DFT results

Calculations on the reaction BH3* + F* → BH2* + HF* on Ir(211) precovered with 12.8 F per nm² (1.09 nm² cell) with RPBE//rev-vdW-DF2 (remark: the layer rearranges into a higher form than its reference, and a lower one may exist) yield a reaction barrier referenced to the separately adsorbed reactants of 1.90 eV.

With rev-vdW-DF2, we obtain for the reaction Rh(cod)(Cp)* + O* → Rh(cyclo[CH2CH2CHCHCH2CHCHCH])(Cp)* + OH* on Rh(111) precovered with 7.6 O per nm² (1.57 nm² cell, cod: 1,5-cyclooctadiene) (remark: this method missed its lab check on clean surfaces' barriers; the layer rearranges into a higher form than its reference, and a lower one may exist; the layer has a lower arrangement that the search missed; the search may have missed a lower arrangement of the layer) a reaction barrier referenced to the separately adsorbed reactants of 0.91 eV.